Calculations on tetragonal O8 Sb1 V2 Y1 (space group I-4m2, tetragonal) with LDA yield a ΔHf of -2.7 eV/atom.
Calculations on YCuGa5 (space group P4/mmm) with r2SCAN yield an electronic DOS in a window of about ±0.2 eV centered on the Fermi energy of 0.353 states/eV per atom.
With SCAN+rVV10, we obtain for hexagonal C1 Ga1 Mo2 (space group P-6m2, hexagonal) a mean atomic volume of 13 Å^3/atom.
With EAM (force field), we obtain for hexagonal close-packed Ti ((10-10)-plane biaxial strain: +2.4%) (remark: without LO-TO splitting) a highest-frequency Γ mode without LO–TO splitting of 290 cm⁻¹.
With r2SCAN+rVV10, we obtain for hexagonal Re1 Te2 (space group P63/mmc, hexagonal) a ΔHf of 0.2 eV/atom.
With HSEsol, we obtain for Zn3SnSeTe3 (space group P4/mmm) a theoretical band-gap energy of 0.0 eV.
With PBEsol, we obtain for tetragonal Cd1 K2 O4 Si1 (space group I-4, tetragonal) a static k value of 15.
Calculations on rhombohedral Al3 Lu1 O6 (space group R3, rhombohedral) with r2SCAN+D3(BJ)-ATM yield an orientationally averaged electronic relative permittivity εr,∞ of 3.447, a static refractive index n(0) averaged over directions of 1.857 and a ne − no of -0.034.
With r2SCAN, we obtain for spinel ZnGa2O4 (space group Fd-3m) a ΔHf of -2.0 eV/atom.
Calculations on orthorhombic Pb1 S2 Ti1 Zr1 (space group Cmcm, orthorhombic) with HSE06 yield a ΔHf of -0.7 eV/atom.
Calculations on LuHAt2 (space group P63/mmc) with r2SCAN+D3(BJ) yield a lowest zone-center optical phonon frequency (negative if imaginary) of 11.02 cm⁻¹.
Calculations on hexagonal Ge2 Ni3 Pd3 Si1 (space group P-62m, hexagonal) with r2SCAN yield a phonon contribution to the basal-plane electrical resistivity at 300 K of 17.37 μΩ cm, a phonon-limited electrical resistivity ρc at 300 K of 15.90 μΩ cm, a dimensionless electron–phonon coupling λel-ph of 0.222 and a mean free path of electrons at 300 K of 12.05 nm.
With r2SCANh, we obtain for B2AsP (space group Pmc21) (remark: doubtful: it includes the strain energy of another functional's geometry) a mixing energy relative to BP and BAs in the P63mc structure of 8.391 meV per atom.
With PBEsol, we obtain for orthorhombic C3 Ti4 (space group Cmmm, orthorhombic) a mean atomic volume of 11 Å^3/atom.
With r2SCAN, we obtain for tetragonal ordered Cs0.5K1.5Te (space group P-4m2, tetragonal) a ΔHf of -1.2 eV/atom.
Calculations on rhombohedral Al1 Ni1 (space group R-3m, rhombohedral) with HSE06 (remark: without LO-TO splitting) yield a highest-frequency Γ mode without LO–TO splitting of 345 cm⁻¹.
With LDA, we obtain for tetragonal Cr1 N1 Zr1 (space group P4/nmm, tetragonal) an electronic DOS in a window of about ±0.2 eV centered on the Fermi energy of 0.568 states/eV per atom.
Calculations on rhombohedral Ba2 Cd1 O6 Te1 (space group R-3, rhombohedral) with TASK yield an average electron effective mass of 0.30 m_e.
Calculations on tetragonal Sn1 Zn1 Zr2 (space group I4/mmm, tetragonal) with HSE06 yield a C13 of 79.86 GPa, a C33 of 163.4 GPa, a C44 of 91.41 GPa, a Hill-averaged Poisson ratio of 0.273, a polycrystalline longitudinal elastic wave velocity vl of 4.931 km s⁻¹ and an isotropic aggregate VS of 2.755 km s⁻¹.
Calculations on tetragonal Ge1 Si1 Ta2 Zr2 (space group P4mm, tetragonal) with PBEsol yield a lowest zone-center optical phonon frequency (negative if imaginary) of 58.28 cm⁻¹.
With HSE06, we obtain for hexagonal N2 Ti1 W1 (space group P-6m2, hexagonal) an electronic DOS in a window of about ±0.2 eV centered on the Fermi energy of 0.320 states/eV per atom and a Fermi-surface average of vF of 6.570 10⁵ m/s.
With LDA, we obtain for V4PtZn (space group P4/mmm) an electronic DOS in a window of about ±0.2 eV centered on the Fermi energy of 1.053 states/eV per atom.
Calculations on trigonal N2 Y3 (space group P-3m1, trigonal) with mBEEF yield a mean atomic volume of 18 Å^3/atom.
Calculations on tetragonal Al3 Fe4 Si1 (space group P4/mmm, tetragonal) with r2SCAN (remark: doubtful: it relaxed to a cell whose proportions differ from the given one's by over 8%) yield a B0 of 162 GPa.
With HISS, we obtain for A15 Ti3Ir a theoretical band-gap energy of 0.0 eV. In the lab, it shows a band gap of 0 eV (A15, a metal, no gap).
Calculations on tetragonal Mn1 P2 V3 (space group I4mm, tetragonal) with r2SCAN yield a mean atomic volume of 13 Å^3/atom.
Calculations on monoclinic Al1 Ga1 In2 N3 Sb1 (space group Pm, monoclinic) with r2SCAN+SOC yield a ΔHf of -0.2 eV/atom.
Calculations on trigonal S1 Se5 Zn6 (space group P3m1, trigonal) with r2SCAN yield a lowest zone-center optical phonon frequency (negative if imaginary) of 33.76 cm⁻¹, a direction-averaged lattice contribution to the thermal conductivity at 300 K of 13.66 W/(m K), a κph(300 K) perpendicular to the c axis of 14.82 W/(m K) and a direction-averaged lattice contribution to the thermal conductivity at 300 K with every element isotopically pure of 14.25 W/(m K).
With HSE06, we obtain for tetragonal Ba2 O6 Sn1 Ta1 (space group P4/mmm, tetragonal) (+1.5% uniaxial deformation along [110]) (remark: without LO-TO splitting) a highest-frequency Γ mode without LO–TO splitting of 645 cm⁻¹.
With r2SCAN, we obtain for tetragonal Ge2 Ru3 Ta1 (space group P4/mmm, tetragonal) (uniaxially strained by +1.6% along [001], zero transverse strain) (remark: doubtful) a strain-induced change in total energy of 4.321 meV per atom.
With r2SCAN, we obtain for orthorhombic Ag1 Mo1 Ta1 W1 (space group Pmmm, orthorhombic) a lowest zone-center optical phonon frequency (negative if imaginary) of 81.88 cm⁻¹, a dimensionless electron–phonon coupling λel-ph of 0.730 and a mean free path of electrons at 300 K of 3.893 nm.
Calculations on tetragonal Al1 Ga2 Zr1 (space group P4/mmm, tetragonal) with r2SCAN yield a mean atomic volume of 17 Å^3/atom.